DFT results

At the DFT (PBE) level, the point defect V_Ru× in marcasite ruthenium diphosphide (24-atom supercell, Ru-rich conditions) shows a formation energy of 4.31 eV.